Calculated properties

amorphous Al₂O₃ with 7.2 OH per 100 Å² of surface, reaction O-H* + MoCl5 → O-MoCl4* + HCl at a full inhibitor layer of aniline (bound by aniline + OH* → C6H6N* + H2O; 4.5 per nm²), 1.11 nm² cell, gas at 10 Pa by transition-state theory on rev-vdW-DF2//r²SCAN+rVV10 (remark: not checked against measurements; from a constrained structure, not a true saddle; one patch of a glass that a learned potential made; the final products' energy is unknown; the slab has a lower form; with estimated vibrations) → log10(net TOF / s⁻¹) at 250 °C, without competing reactions -39.8, log10(net TOF / s⁻¹) at 400 °C, without competing reactions -31.5, log10(net TOF / s⁻¹) at 550 °C, without competing reactions -26.2
adlayer of vtms on Al-terminated θ-CuAl2(001), 1.46 nm² cell, vtms: vinyltrimethylsilane, SiC5H12 by r²SCAN+rVV10//rev-vdW-DF2 (remark: not checked against measurements; the surface itself rearranges; a forced packing, past saturation) → average binding energy per adsorbate at 3.4 per nm², with negative meaning bound -1.19 eV, average binding energy per adsorbate at 4.1 per nm², with negative meaning bound -0.64 eV, average binding energy per adsorbate at 5.5 per nm², with negative meaning bound 1.77 eV
(101) surface of α-cristobalite SiO₂ with a single-silanol density of 4.9 nm⁻², surface O atom (bonded to Si, and to Si of the adsorbate; 0.1 Å above the adsorbate-free surface's top heavy atom) beside the adsorbed product of the step O-H* + Si2H6 → O-SiH3* + SiH4, coverage 0.61 per nm² by PBEsol ΔSCF on r²SCAN+rVV10 geometries (remark: its lab check passed, but had no case like this; the product may have lower forms) → O 1s binding energy (referenced to the vacuum level of the adsorbate-free surface, calibrated to one measured line) 537.97 eV, O 1s CLS relative to the substrate component 0.03 eV
HfO₂ (polar orthorhombic, Pca2_1) co-doped with La on 12.5% and Ti on 6.25% of cation sites, with charge-compensating vacancies on 3.12% of the O sublattice, stress-free, one quasi-random Hf26La4Ti2O62 cell, uniform polarization reversal with oxygen crossing the cation planes, through Pbcm by r²SCAN+rVV10 (remark: this method missed its lab check; the polar phase is strongly distorted; includes an atom's hop to another site; real films switch at far lower fields) → intrinsic coercive field from the maximum slope of the switching path, forward 21.6 MV/cm, intrinsic coercive field for backward switching, from the steepest slope of the energy path 16.6 MV/cm
Co(acac)2 adsorbed on Al/Co-terminated CoAl(110), acac: acetylacetonate by detailed balance with unit sticking on r²SCAN+rVV10//rev-vdW-DF2 (remark: the same calculation in rev-vdW-DF2 missed its lab check on binding energies; may be bound too weakly, as this method favours another spin; the slab's lower magnetic state isn't used) → log10 k_des(200 °C) in s⁻¹ -8.3, log10 k_des(300 °C) in s⁻¹ -3.0, log10 k_des(400 °C) in s⁻¹ 0.7
O_i point defect near the interface of a-Al₂O₃ on a-InGaZn₄O₇, 1.4 Å into the amorphous Al2O3 from interface 2, bonded to 2 Al + 1 In at charge +1, bonded to 2 Al + 1 In at charge -2 by HSE06 (remark: one site in one model; the defect moves or rebonds away from this site) → integrated spin density in charge state +1 1 Bohr magnetons, shortest interatomic distance from the O atom to a bonded neighbour, Al, charge state +1 1.76 Å, intrinsic atomic orbital charge, O atom, q = +1 -0.89 e, largest atomic Hirshfeld spin population, on O, charge state +1 0.60 Bohr magnetons
clean RuAl(110) slab, C atom (in CO; bonded to O, and to Ru of the surface) of reacted Co(CO)3(NO) (split into C2CoNO3 (on Al and Ru) and CO (on Ru)), coverage 1.00 per nm² by r²SCAN ΔSCF on r²SCAN+rVV10 geometries (remark: not checked against measurements; other products may be lower) → XPS chemical shift of C 1s vs. C bonded to O and Co in the free Co(CO)₃(NO) molecule, corrected by adding the adsorbate-free surface's work function -3.50 eV, initial-state part of the C 1s shift (relative to C bonded to O and Co in gaseous Co(CO)3(NO), after adding the adsorbate-free surface's work function) -0.64 eV, final-state (screening) part of the C 1s shift (relative to C bonded to O and Co in gaseous Co(CO)3(NO), after adding the adsorbate-free surface's work function) -2.86 eV
ordered In₀.₁₂₅Al₀.₈₇₅N in Cm, no. 8, Ta in an interstitial position, an ordered alloy, with chemical potentials relative to the elements of -3.05 eV for Ta by r²SCAN with HSE06 band edges (remark: a lower state may be missing; an unsure finite-size correction; not checked against measurements) → defect formation energy at the valence band maximum (q = +4) 1.49 eV, defect formation energy at the valence band maximum (q = +3) 3.24 eV, formation energy with the Fermi level at midgap 10.04 eV
neutral Mg atom interacting with a neutral Lu atom in vacuum, lowest electronic state found, relative to the separate atoms by scalar-relativistic Hartree-Fock (remark: not checked against measurements) → V(r = 2 Å) 4.214 eV, V(r = 2.2 Å) 2.375 eV, V(r = 2.4 Å) 1.309 eV, V(r = 2.6 Å) 0.761 eV, V(r = 2.8 Å) 0.272 eV, V(r = 3 Å) 0.005 eV
gaseous WCp(CO)⁻, singlet, anion of: carbonyl(cyclopentadienyl)tungsten by r²SCAN-D4//ωB97X-D3(BJ) (remark: a ground state's spin is unsure; the ion may have a lower form) → singlet–triplet splitting ΔE_ST (triplet minus singlet, no ZPE) -0.02 eV, quintet-state electronic energy relative to the singlet state 0.09 eV
AsF₄ + F⁻ channel of DEA to gaseous AsF₅ by CCSD(T)//ωB97X-D3(BJ) (remark: not checked against measurements) → thermodynamic threshold energy at 0 K 1.22 eV
gas-phase dissociative ionization e⁻ + MoEt → Mo⁺ + C2H5 + 2 e⁻ by r²SCAN-D4//ωB97X-D3(BJ) (remark: not checked against measurements) → thermodynamic threshold energy at 0 K 9.21 eV